## amorphous In-Ga-Zn-O (In:Ga:Zn = 5:1:6), O atom (bonded to 2 In and 1 Zn; 3.00 Å from the defect) at interstitial H (charge +1; as a hydroxyl; nearest metals Zn at 2.6 Å, In at 2.7 Å, In at 2.7 Å, In at 2.9 Å and Zn at 2.9 Å)
r²SCAN results
remark: not checked against measurements; a learned potential made the glass; without the cell's charged background, about 0.2 eV higher per unit of positive charge; with the core hole its sign may differ
initial-state O 1s core-level binding energy shift relative to the O average in the defect-free film: -0.02 eV
initial-state oxygen 1s core-electron binding energy minus that of the same atom without the defect: 0.18 eV

## amorphous InGaO_x (In/Ga = 1/1), O atom (bonded to 1 In and 2 Ga; 3.74 Å from the defect) (the higher in shift of 2 such) at interstitial H (charge +1; as a hydroxyl; nearest metals Ga at 2.3 Å, Ga at 2.3 Å, Ga at 2.5 Å, Ga at 2.9 Å and In at 3.2 Å)
r²SCAN results
remark: not checked against measurements; a learned potential made the glass; without the cell's charged background, about 0.2 eV higher per unit of positive charge; with the core hole its sign may differ
initial-state O 1s core-level binding energy shift relative to the O average in the defect-free film: -0.01 eV
initial-state oxygen 1s core-electron binding energy minus that of the same atom without the defect: 0.07 eV

## amorphous InGaZnO4 (cooled at 270 K/ps), O atom (bonded to 2 In, 1 Ga and 1 Zn; 3.98 Å from the defect) at interstitial H (charge -1; as H on metal; nearest metals In at 1.8 Å, In at 1.9 Å, In at 2.6 Å, Zn at 3.2 Å and In at 3.6 Å)
r²SCAN results
remark: not checked against measurements; a learned potential made the glass; usually not the lowest form at this charge; without the cell's charged background, about 0.2 eV higher per unit of positive charge; with the core hole its sign may differ
initial-state O 1s core-level binding energy shift relative to the O average in the defect-free film: 0.89 eV
initial-state oxygen 1s core-electron binding energy minus that of the same atom without the defect: -0.03 eV

## amorphous In-Ga-Zn-O (In:Ga:Zn = 2:1:2), O atom (bonded to 2 In and 1 Zn; 2.73 Å from the defect) at an O vacancy holding one H (charge -1; as H on metal; the missing O was bonded to 3 In and 1 Ga; nearest metals Ga at 1.6 Å, In at 2.2 Å, In at 2.4 Å, In at 2.5 Å and Ga at 3.4 Å)
r²SCAN results
remark: not checked against measurements; a learned potential made the glass; the structure isn't a minimum in HSE06; it may ionize in a larger cell; metals trap two of the electrons, and in HSE06 such forms are almost never as stable as charge +1; without the cell's charged background, about 0.2 eV higher per unit of positive charge; with the core hole its sign may differ
initial-state O 1s core-level binding energy shift relative to the O average in the defect-free film: -0.69 eV
initial-state oxygen 1s core-electron binding energy minus that of the same atom without the defect: -0.06 eV

## amorphous In-Ga-Zn-O (In:Ga:Zn = 2:1:1), O atom (bonded to 3 In and 1 Zn; 3.24 Å from the defect) at an O vacancy holding one H (charge +1; as H on metal; the missing O was bonded to 3 In and 1 Zn; nearest metals In at 1.9 Å, In at 2.5 Å, Zn at 2.6 Å, In at 2.7 Å and In at 3.3 Å)
r²SCAN results
remark: not checked against measurements; a learned potential made the glass; includes a lasting rearrangement of the glass; without the cell's charged background, about 0.2 eV higher per unit of positive charge; with the core hole its sign may differ
initial-state O 1s core-level binding energy shift relative to the O average in the defect-free film: 0.01 eV
initial-state oxygen 1s core-electron binding energy minus that of the same atom without the defect: -0.10 eV

## amorphous In-Ga-Zn oxide (In:Ga:Zn = 1:2:1), O atom (bonded to 2 In and 1 Ga; to 1 In and 2 Ga without the defect; 1.98 Å from the defect) at an O vacancy (charge +2; the missing O was bonded to 1 In and 2 Ga; nearest metals In at 1.8 Å, Ga at 1.9 Å, Ga at 2.2 Å, Ga at 3.5 Å and Zn at 3.7 Å)
r²SCAN results
remark: not checked against measurements; a learned potential made the glass; includes a lasting rearrangement of the glass; without the cell's charged background, about 0.2 eV higher per unit of positive charge; with the core hole its sign may differ
initial-state O 1s core-level binding energy shift relative to the O average in the defect-free film: 0.23 eV
initial-state oxygen 1s core-electron binding energy minus that of the same atom without the defect: 0.03 eV

## amorphous Ga-Zn oxide (Ga:Zn = 2:1), O atom (bonded to 2 Ga and 1 Zn; to 3 Ga and 1 Zn without the defect; 1.91 Å from the defect) at an O vacancy (charge +2; the missing O was bonded to 1 Ga and 2 Zn; nearest metals Ga at 1.9 Å, Zn at 2.9 Å, Ga at 2.9 Å, Zn at 3.0 Å and Zn at 3.1 Å)
r²SCAN results
remark: not checked against measurements; a learned potential made the glass; without the cell's charged background, about 0.2 eV higher per unit of positive charge; with the core hole its sign may differ
initial-state O 1s core-level binding energy shift relative to the O average in the defect-free film: -0.38 eV
initial-state oxygen 1s core-electron binding energy minus that of the same atom without the defect: 0.11 eV

## Ga<sub>2</sub>O<sub>3</sub> in the amorphous phase, O atom (bonded to 3 Ga; 3.59 Å from the defect) at an O vacancy holding one H (charge +1; as H on metal; the missing O was bonded to 3 Ga; nearest metals Ga at 1.7 Å, Ga at 1.9 Å, Ga at 2.5 Å, Ga at 3.1 Å and Ga at 3.5 Å)
r²SCAN results
remark: not checked against measurements; a learned potential made the glass; without the cell's charged background, about 0.2 eV higher per unit of positive charge; with the core hole its sign may differ
initial-state O 1s core-level binding energy shift relative to the O average in the defect-free film: 1.00 eV
initial-state oxygen 1s core-electron binding energy minus that of the same atom without the defect: 0.14 eV

## amorphous In-Ga-Zn-O (In:Ga:Zn = 1:1:2), O atom (bonded to 1 In and 2 Ga; 2.67 Å from the defect) at an O vacancy holding one H (charge -1; as H on metal; the missing O was bonded to 2 Ga and 1 Zn; nearest metals In at 1.8 Å, Zn at 2.1 Å, Ga at 2.7 Å, In at 3.0 Å and Ga at 3.1 Å)
r²SCAN results
remark: not checked against measurements; a learned potential made the glass; it may ionize in a larger cell; metals trap two of the electrons, and in HSE06 such forms are almost never as stable as charge +1; without the cell's charged background, about 0.2 eV higher per unit of positive charge; with the core hole its sign may differ
initial-state O 1s core-level binding energy shift relative to the O average in the defect-free film: -0.19 eV
initial-state oxygen 1s core-electron binding energy minus that of the same atom without the defect: 0.10 eV

## amorphous InZnO_x (In/Zn = 5/1), O atom (bonded to 3 In; 3.66 Å from the defect) at an O vacancy holding one H (charge +1; as H on metal; the missing O was bonded to 4 In and 1 Zn; nearest metals Zn at 1.9 Å, In at 2.4 Å, In at 2.6 Å, In at 2.8 Å and In at 2.8 Å)
r²SCAN results
remark: not checked against measurements; a learned potential made the glass; without the cell's charged background, about 0.2 eV higher per unit of positive charge; with the core hole its sign may differ
initial-state O 1s core-level binding energy shift relative to the O average in the defect-free film: -0.03 eV
initial-state oxygen 1s core-electron binding energy minus that of the same atom without the defect: 0.03 eV

## amorphous In-Ga-Zn oxide (In:Ga:Zn = 3:1:2), O atom (bonded to 3 In and 1 Ga; to 2 In and 1 Ga without the defect; 2.49 Å from the defect) at interstitial H (charge -1; as H on metal; nearest metals Zn at 1.7 Å, In at 1.9 Å, Ga at 2.4 Å, Zn at 3.2 Å and In at 3.3 Å)
r²SCAN results
remark: not checked against measurements; a learned potential made the glass; usually not the lowest form at this charge; without the cell's charged background, about 0.2 eV higher per unit of positive charge; with the core hole its sign may differ
initial-state O 1s core-level binding energy shift relative to the O average in the defect-free film: 0.38 eV
initial-state oxygen 1s core-electron binding energy minus that of the same atom without the defect: -0.08 eV

## amorphous In-Ga-Zn oxide (In:Ga:Zn = 3:1:1), O atom (bonded to 1 In, 1 Ga and 2 Zn; 2.93 Å from the defect) at an O vacancy holding one H (charge -1; as H on metal; the missing O was bonded to 2 In and 2 Zn; nearest metals Ga at 1.6 Å, In at 1.6 Å, Zn at 2.1 Å, Ga at 3.2 Å and Zn at 3.4 Å)
r²SCAN results
remark: not checked against measurements; a learned potential made the glass; it may ionize in a larger cell; metals trap two of the electrons, and in HSE06 such forms are almost never as stable as charge +1; without the cell's charged background, about 0.2 eV higher per unit of positive charge; with the core hole its sign may differ
initial-state O 1s core-level binding energy shift relative to the O average in the defect-free film: -0.22 eV
initial-state oxygen 1s core-electron binding energy minus that of the same atom without the defect: -0.57 eV

## amorphous In-Ga-Zn-O (In:Ga:Zn = 3:2:1), O atom (neighbours Ga at 1.80 Å (which has 4 O), Zn at 1.95 Å (5 O), Ga at 2.10 Å (6 O); 2.88 Å from the defect) at interstitial H (charge -1; as H on metal; nearest metals In at 1.9 Å, In at 2.0 Å, Ga at 2.8 Å, Ga at 3.0 Å and In at 3.5 Å)
r²SCAN results
remark: not checked against measurements; a learned potential made the glass; the structure isn't a minimum in HSE06; usually not the lowest form at this charge; without the cell's charged background, about 0.2 eV higher per unit of positive charge; with the core hole its sign may differ
initial-state O 1s core-level binding energy shift relative to the O average in the defect-free film: -0.06 eV
initial-state oxygen 1s core-electron binding energy minus that of the same atom without the defect: 0.32 eV

## amorphous In-Ga-Zn-O (In:Ga:Zn = 1:3:6), O atom (bonded to 1 Ga and 3 Zn; 3.10 Å from the defect) at an O vacancy (charge +2; the missing O was bonded to 1 In and 2 Zn; nearest metals In at 2.3 Å, Zn at 2.6 Å, Zn at 2.9 Å, Zn at 2.9 Å and Zn at 3.1 Å)
r²SCAN results
remark: not checked against measurements; a learned potential made the glass; without the cell's charged background, about 0.2 eV higher per unit of positive charge; with the core hole its sign may differ
initial-state O 1s core-level binding energy shift relative to the O average in the defect-free film: 0.56 eV
initial-state oxygen 1s core-electron binding energy minus that of the same atom without the defect: 0.06 eV

## amorphous In-Ga oxide (In:Ga = 3:1), O atom (bonded to 3 In and 1 Ga; to 2 In and 1 Ga without the defect; 3.61 Å from the defect) at interstitial H (charge +1; as a hydroxyl; nearest metals In at 2.7 Å, In at 2.8 Å, In at 2.8 Å, In at 3.0 Å and In at 3.0 Å)
r²SCAN results
remark: not checked against measurements; a learned potential made the glass; includes a lasting rearrangement of the glass; without the cell's charged background, about 0.2 eV higher per unit of positive charge; with the core hole its sign may differ
initial-state O 1s core-level binding energy shift relative to the O average in the defect-free film: 0.31 eV
initial-state oxygen 1s core-electron binding energy minus that of the same atom without the defect: 0.09 eV

## amorphous In-Ga-Zn-O (In:Ga:Zn = 1:3:2), O atom (bonded to 2 Ga and 1 Zn; 3.47 Å from the defect) at an O vacancy holding two H (charge +2; as one H on metal and a hydroxyl; the missing O was bonded to 2 Ga and 1 Zn; nearest metals Ga at 1.7 Å, Zn at 1.9 Å, Ga at 2.5 Å, Ga at 3.1 Å and In at 3.5 Å)
r²SCAN results
remark: not checked against measurements; a learned potential made the glass; without the cell's charged background, about 0.2 eV higher per unit of positive charge; with the core hole its sign may differ
initial-state O 1s core-level binding energy shift relative to the O average in the defect-free film: 0.29 eV
initial-state oxygen 1s core-electron binding energy minus that of the same atom without the defect: -0.13 eV